Calculated properties

Calculations on KNaAl2Te4 in I422 (-3% uniaxial deformation along [001]) with vdW-DF-cx yield an energy relative to the unstrained cell of 5.663 meV/atom and a uniaxial stress, positive in tension of -2.032 GPa.
With GFN1-xTB (tight binding), we obtain for Ga2Al5As7 in C2 (biaxially strained by +3% in the (100) plane) an energy relative to the unstrained cell of 10.34 meV/atom and a mean in-plane stress, positive in tension of 2.376 GPa.
With PET-OMat-S+D3(BJ) (machine-learned potential), we obtain for In6As5N in P31m (+2.4% biaxial strain in (0001), no Poisson relaxation) an energy relative to the unstrained cell of 12.50 meV/atom and a mean in-plane stress, positive in tension of 3.050 GPa.
Calculations on ScIn2GaN4 in Cm (biaxially strained by -1% in the (001) plane) with DFT (PBEsol) yield an energy relative to the unstrained cell of 2.106 meV/atom and a mean in-plane stress, positive in tension of -2.299 GPa.
With DFT-LDA, we obtain for GaInAsBi in P3m1 (-1% biaxial strain in the (11-20) plane) an energy relative to the unstrained cell of 1.923 meV/atom and a mean in-plane stress, positive in tension of -0.968 GPa.
With rigid-ion Morse (force field), we obtain for Ba2SrTi3O9 in Cmmm (-3.6% axial strain along [010] at fixed cross-section) an energy relative to the unstrained cell of 17.19 meV/atom and a uniaxial stress, positive in tension of -12.70 GPa.
With rigid-ion Morse (force field), we obtain for K2NiF4-type Sr2SnO4 in I4/mmm (biaxially strained by -1.5% in the (001) plane) an energy relative to the unstrained cell of 5.142 meV/atom and a mean in-plane stress, positive in tension of -3.789 GPa.
Calculations on Ba2SrIrO6 in Fm-3m (-2% uniaxial strain along [001]) with PET-OMat-S (machine-learned potential) (remark: not the ground state) yield an energy relative to the unstrained cell of 4.346 meV/atom and a uniaxial stress, positive in tension of -4.410 GPa.
Calculations on RuCuAl2 in P4/mmm (biaxially strained by -3% in the (100) plane) with PET-OMat-S (machine-learned potential) yield an energy relative to the unstrained cell of 19.92 meV/atom and a mean in-plane stress, positive in tension of -8.177 GPa.
With PET-OMat-S (machine-learned potential), we obtain for Fe3CoB4 in Pm (+1.5% uniaxial deformation along [010]) an energy relative to the unstrained cell of 1.705 meV/atom and a uniaxial stress, positive in tension of 4.425 GPa.
Calculations on CaFCl in P4/nmm (+0.75% biaxial strain in the (001) plane) with optB88-vdW yield an energy relative to the unstrained cell of 0.553 meV/atom and a mean in-plane stress, positive in tension of 0.656 GPa.
Calculations on Mg3Zn5S4Se4 in Pm (-0.75% uniaxial strain along [010]) with MACE-MPA-0 (machine-learned potential) yield an energy relative to the unstrained cell of 0.268 meV/atom and a uniaxial stress, positive in tension of -0.498 GPa.
With MACE-MPA-0 (machine-learned potential), we obtain for PtPdTe2Se2 in Pm (+2.4% uniaxial strain along [010]) an energy relative to the unstrained cell of 3.310 meV/atom and a uniaxial stress, positive in tension of 1.923 GPa.
With PBE+D3(BJ)+U, we obtain for a 2D slab of CuSnO2 (uniaxial strain of +1% parallel to the shortest primitive vector) an energy relative to the unstrained cell of 0.489 meV/atom and a uniaxial stress, positive in tension of 0.507 N/m.
With GFN1-xTB (tight binding), we obtain for Al2PAs in P3m1 (+2% biaxial strain in (0001), no Poisson relaxation) an energy relative to the unstrained cell of 8.313 meV/atom and a mean in-plane stress, positive in tension of 2.909 GPa.
With DFT-LDA, we obtain for InGaAl2O6 in R3 (biaxially strained by -1.2% in the (10-10) plane) an energy relative to the unstrained cell of 3.426 meV/atom and a mean in-plane stress, positive in tension of -4.842 GPa.